First-principles data

The reaction O-AlEt2* → O-AlHEt* + CH2=CH2 (β-hydride elimination; following O-H* + AlEt3 → O-AlEt2* + C2H6; the grafted Al is bonded to one O and one OH of the surface) on α-cristobalite SiO₂(101) with single silanols (one OH per surface Si) at 4.9 per nm² (surface supercell of 1.63 nm²) was studied in transition-state theory on ωB97M-V//r2SCAN+rVV10 with a CCSD(T) cluster correction (remark: not checked against measurements), where its log10 of the rate constant of crossing the barrier in s⁻¹ (100 °C) equals -15.5, its log10 of the rate constant of crossing the barrier in s⁻¹ (200 °C) equals -9.4, its log10 of the rate constant of crossing the barrier in s⁻¹ (300 °C) equals -5.4 and its log10 of the rate constant of crossing the barrier in s⁻¹ (400 °C) equals -2.6. ZnO (P6₃mc) (wurtzite phase, under uniaxial tensile stress in the [0001] direction) was studied in r2SCAN meta-GGA, where its transverse strain (perpendicular to the load and to [2-1-10], at 1% tensile strain) equals -0.3 %, its transverse strain (perpendicular to the load and to [2-1-10], at 2.5% tensile strain) equals -0.8 %, its transverse strain (perpendicular to the load and to [2-1-10], at 5% tensile strain) equals -1.6 %, its transverse strain (perpendicular to the load and to [2-1-10], at 7.5% tensile strain) equals -2.3 %, its transverse strain (perpendicular to the load and to [2-1-10], at 10% tensile strain) equals -2.9 % and its transverse strain (perpendicular to the load and to [2-1-10], at 12.5% tensile strain) equals -3.4 %. adsorbed CH₂CCH₂ on Co(0001) was studied in RPBE//rev-vdW-DF2 (remark: the same calculation in rev-vdW-DF2 missed its lab check on binding energies; the program warned about an electronic state), where its harmonic free energy of adsorption at 10 Pa (200 °C) equals 0.62 eV, its harmonic free energy of adsorption at 10 Pa (300 °C) equals 0.89 eV and its harmonic free energy of adsorption at 10 Pa (400 °C) equals 1.15 eV. Within PBE0-D3(BJ)/SMD//B3LYP-D4, the oxidation of the Si–Si bond in the silicon cluster model SiH₂(OH)–SiH₂SiH₃ by aqueous peracetic acid (extra explicit H2O: 3, etchant: 1 mol/L, reaction type: multistep oxidation) (remark: this method missed its lab check; the change with temperature is unreliable) is found to have a log10 of the Eyring rate per bond in s⁻¹ (80 °C, 1 mol/L of etchant) of 0.0. Within r2SCAN+rVV10//rev-vdW-DF2, CH₃N(ads) on Ti₅Si₃(0001) with Si/Ti termination (remark: the same calculation in rev-vdW-DF2 missed its lab check; run without spin, with rev-vdW-DF2's change with spin added; the program warned about an electronic state) is found to have a formation energy (against CH4(g), NH3(g) and H2(g)) of -1.30 eV. Within transition-state theory on RPBE with PBEsol's prefactor, Ir/Ru(0001) (single adatom, B step, triangular microfacet) (remark: the same calculation in r2SCAN+rVV10 missed its lab check on barriers) is found to have a rate per path of hopping on the terrace (25 °C) of 510 s⁻¹, a rate per path of hopping on the terrace (100 °C) of 46000 s⁻¹, a rate per path of hopping on the terrace (250 °C) of 7.8e+06 s⁻¹ and a rate per path of hopping on the terrace (400 °C) of 1.3e+08 s⁻¹. The reaction PH3(g) → PH2* + H* (dissociative adsorption; PH2 goes to the Si atom and H to the C atom) at an atom of a step's edge and a top atom bonded to it (bare C and bare Si) on otherwise H-covered 4H-SiC(0001) with bilayer steps (2.62 nm² cell) was studied in transition-state theory on rev-vdW-DF2//r2SCAN+rVV10 (remark: r2SCAN+rVV10 missed its lab check on barriers), where its log10 of the rate of crossing the barrier in s⁻¹ (from the gas at 1 Torr, per free site, 1100 °C) equals 3.7, its log10 of the rate of crossing the barrier in s⁻¹ (from the gas at 1 Torr, per free site, 1350 °C) equals 3.7, its log10 of the rate of crossing the barrier in s⁻¹ (from the gas at 1 Torr, per free site, 1600 °C) equals 3.7, its log10 of the rate constant of crossing the barrier in s⁻¹ (from the adsorbed state, 1100 °C) equals 10.4, its log10 of the rate constant of crossing the barrier in s⁻¹ (from the adsorbed state, 1350 °C) equals 10.8 and its log10 of the rate constant of crossing the barrier in s⁻¹ (from the adsorbed state, 1600 °C) equals 11.0. the Σ5 (430)/(100)[001] asymmetric tilt grain boundary in bcc W was studied in r2SCAN + Landauer transport (remark: this method missed its lab check; may not be converged), where its specific resistance equals 1.43 fΩ m², its mean electron reflection probability (incident from the (430) grain) equals 53.2 %, its mean electron reflection probability (incident from the (100) grain) equals 56.7 % and its Landauer conductance per area equals 0.3835 ×10¹⁵ S/m². Within HISS, low-density a-InGaZnO₄ (5.53 g/cm³) with interstitial F (site where it relaxes to a fluoride ion in charge state -1, d(F–Zn) = 1.97, 2.38 Å, d(F–In) = 2.29 Å, EF = E_CBM, μ_F = ½E(F₂)) (remark: a learned potential made the glass; not checked against measurements; one site in one model) is found to have a formation energy (charge -1) of -3.47 eV. the P21/c monoclinic phase of HfO₂ with Lu dopants on 6.25% of cation sites and Ta co-dopants on 6.25% (0 GPa, Hf₂₈Lu₂Ta₂O₆₄ quasirandom supercell, single configuration) was studied in HSE06 hybrid DFT (remark: not checked against measurements), where its calculated band gap (counting any defect levels) equals 5.2 eV. The reaction O-H* + Ru(C6H6)(chd) → O-Ru(chd)(C6H6·H)* (Ru(C6H6)(chd) = (benzene)(1,3-cyclohexadiene)ruthenium) on Cu₂O(100) with 5.6 bridging OH per 100 Å² (model for the native oxide on copper) (supercell area of 1.43 nm²) was studied in r2SCAN+rVV10, where its Bader charge of the reacting O atom at the transition state equals -1.10 e, its Bader charge of the reacting H atom at the transition state equals 0.35 e, its Bader charge of the reacting Ru atom at the transition state equals 0.81 e and its Bader charge of the reacting C atom at the transition state equals -0.13 e. Within r2SCAN+rVV10, wurtzite AlN with B on 8.33% of the cation sites and Lu on 8.33% of the cation sites (stress-free, one quasi-random Al40B4Lu4N48 cell) is found to have a longitudinal sound speed along c at open circuit of 9.44 km/s. the (2×1)-reconstructed Si₀.₅Ge₀.₅(100) surface with every dimer atom capped by a single Cl, after adsorbing 6.5 × 10¹⁴ O atoms/cm² (cell area 1.23 nm²) was studied in HSE06//r2SCAN+rVV10 (remark: a rebuilt layer, which a real surface needn't reach; one random arrangement of the alloy; r2SCAN+rVV10 missed its lab check on level shifts), where its shift of the vacuum level from the unmodified surface (against the potential deep in the slab) equals -0.19 eV. Within DFT (PBEsol), wurtzite GaN doped with 16.7% Gd on the cation sites ((0001) epitaxial film, +2% biaxial strain, alloy modeled by one Ga₄₀Gd₈N₄₈ SQS, polarization reversal of 48 formula units along the lowest path found without constraints) (remark: not checked against measurements) is found to have a switching barrier of 76.4 meV per formula unit. The reaction BH3(g) → BH2* + H* (dissociative adsorption) at the two atoms of one dimer (bare Si and bare Si) on clean Si(001)-2×1, with one Sn atom just under the site (2.36 nm² cell) was studied in rev-vdW-DF2//r2SCAN+rVV10 (remark: r2SCAN+rVV10 missed its lab check on barriers), where its activation barrier (from the adsorbed state) equals 0.07 eV, its transition-state energy (relative to the separated reactants) equals -1.84 eV and its reverse barrier equals 0.04 eV. Within r2SCAN+rVV10, the reaction RuO4 → RuO4* (in which the surface's Si-N bond parts) at a full inhibitor layer of 1,2,4-triazole (bound by triazole + NH2* → C2H2N3* + NH3; 3.4 per nm²) on amorphous Si3N4 with 4.3 NH2 and 4.3 NH per nm² (1.16 nm² cell) (remark: not checked against measurements; a structure isn't fully relaxed; from a constrained structure, not a true saddle; its edge-sharing tetrahedra may be unusually reactive; one patch of a glass that a learned potential made; the slab has a lower form) is found to have a transition-state energy (relative to the separated reactants) of 2.59 eV, an activation barrier (from the adsorbed state) of 3.27 eV and a shift of the transition-state energy by the inhibitor (inhibited less uninhibited surface, each at its best site) of 2.19 eV. Within rev-vdW-DF2//r2SCAN+rVV10, the reaction SnH4(g) → SnH3* + H* (dissociative adsorption) at neighbouring atoms of two dimers in one row (bare Si and bare Si) on H/Si(001)-(2×1), H-covered everywhere but the reaction site (surface supercell of 2.36 nm²) (remark: not checked against measurements) is found to have an adsorption energy before reaction (negative if bound) of -0.58 eV and a reaction energy (from the separated reactants to the product) of -2.75 eV. Within r2SCAN meta-GGA, F segregated at the Σ9 (221)[11̄0] symmetric tilt grain boundary in bcc Mo (energetically preferred site, 0.89 nm² of boundary area per solute atom) is found to have a shortest F-Mo distance from the solute of 2.19 Å, a Bader charge of the F solute of -0.81 e and a Voronoi volume of the F solute of 13.7 Å³. an ordinary Si–Si bond in the vicinity of the interface of nitrided SiO₂ with (001) silicon (1.1 Å into the Si from interface 2, at a site bonded to 1 O + 3 Si) was studied in HISS (remark: one site in one model; shallow levels aren't counted), where its stable charge across the gap of Si equals 0.00 e. gaseous In(OSiH3) (name: (siloxo)indium) was studied in binary-encounter-Bethe (BEB) theory on Hartree-Fock orbitals with an ωB97M-V threshold (remark: not checked against measurements), where its total electron-impact ionization cross section at 10 eV equals 0.0296 Å², its total electron-impact ionization cross section at 12 eV equals 0.490 Å², its total electron-impact ionization cross section at 15 eV equals 1.67 Å², its total electron-impact ionization cross section at 20 eV equals 3.79 Å², its total electron-impact ionization cross section at 30 eV equals 6.57 Å² and its total electron-impact ionization cross section at 50 eV equals 8.91 Å². Within PBEsol on r2SCAN+rVV10 geometries, a free-standing (001) slab of polar orthorhombic (Pca21) HfO₂ with 6 cation layers (c as the polar axis, (1×2) cell, adsorbates: 2 OH⁻ (positive face) and 2 H⁺ (negative face), defects per 52 Å² cell: 2 Lu_Hf and 1 V_O, dopant site: outermost cation layer at the positive polar face) (remark: not checked against measurements; includes a lasting rearrangement of the host) is found to have a solution energy (taking up bixbyite Lu2O3 and giving off monoclinic HfO2) of -0.051 eV per Lu. Within r2SCAN+rVV10, bis(tert-butylimido)bis(dimethylamido)molybdenum adsorbed on a full inhibitor layer of aniline (bound by aniline + OH* → C6H6N* + H2O; 4.5 per nm²) on a-Al₂O₃ with a surface OH coverage of 7.2 per nm² (supercell area of 1.11 nm²) (remark: not checked against measurements; crowded by its periodic images; one patch of a glass that a learned potential made; the slab has a lower form) is found to have a molecular adsorption energy (negative if bound) of -0.81 eV. Within HSE06 on r2SCAN geometries, slip by 1/2[1-10] on (111) in Ge (Fd3̄m) (shuffle-set slip, 2×10²⁰ conduction electrons per cubic centimeter) (remark: not checked against measurements; the cell has little or no gap) is found to have a unstable stacking fault energy (also relaxed sideways) of 1448 mJ/m². Within ωB97M-V//ωB97X-D3(BJ), the gas-phase dissociative ionization e⁻ + MoHF5 → MoHF4 + F⁺ + 2 e⁻ (remark: not checked against measurements) is found to have a thermochemical threshold energy at 0 K of 20.70 eV. interstitial Se inside the layer in free-standing monolayer InSe was studied in HSE06 hybrid DFT (remark: not checked against measurements), where its binding energy of the free neutral atom to the sheet (positive if bound) equals 2.30 eV. Within r2SCAN+rVV10 with HSE06 band edges, O on Se's site in 2H-WSe2 (P63/mmc) is found to have an only stable charge of 0.00 e. A C atom (bonded to O and 2 C, and to O of the surface) of intact adsorbed hexafluoroacetylacetone (enol) on hydroxylated monoclinic HfO2(-111), with 2.3 terminal OH and 2.3 bridging OH per nm² (coverage 0.76 per nm²) was studied in r2SCAN ΔSCF on r2SCAN+rVV10 geometries (remark: its lab check passed, but had no case like this; at best metastable, as a reacted form is lower; a bond of the surface opens), where its core-level C 1s binding energy (from the vacuum level of the adsorbate-free surface, calibrated to one measured line) equals 294.12 eV. the isolated neutral S–Xe diatomic system (pair potential normalized to the Coulomb repulsion of the bare nuclei, lowest electronic state obtained) was studied in scalar-relativistic r2SCAN (remark: not checked against measurements), where its screening function (1.2 Å apart) equals 0.00754, its screening function (1.3 Å apart) equals 0.00551, its screening function (1.4 Å apart) equals 0.00394, its screening function (1.5 Å apart) equals 0.00276, its screening function (1.6 Å apart) equals 0.00190 and its screening function (1.8 Å apart) equals 0.000844. an anatase-type TiO₂–GeO₂ superlattice with (100) stacking (fully relaxed P21/m cell, repeat of 1 + 1 cation layers) was studied in DD-PBE0 on r2SCAN+rVV10 geometries (remark: not checked against measurements), where its calculated band gap equals 3.9 eV. the isolated neutral B–Pt diatomic system (for the lowest-energy unrestricted determinant found) was studied in scalar-relativistic r2SCAN, where its expectation value of S² (0.5 Å apart) equals 0.76, its expectation value of S² (0.6 Å apart) equals 0.76, its expectation value of S² (0.7 Å apart) equals 0.76, its expectation value of S² (0.8 Å apart) equals 0.75, its expectation value of S² (0.9 Å apart) equals 0.76 and its expectation value of S² (1 Å apart) equals 0.76. the reaction Mo(N(CH3)2)4(NH2)* → Mo(HN(CH3)2)(N(CH3)2)3(NH)* on Mo/N-terminated β-Mo2N(001) was studied in RPBE//rev-vdW-DF2, where its activation barrier from the adsorbed reactant equals 1.28 eV. Within optB88-vdW//rev-vdW-DF2, Ir₄Si₅ (P2₁/m) is found to have a harmonic enthalpy of formation at 298 K of -0.582 eV/atom.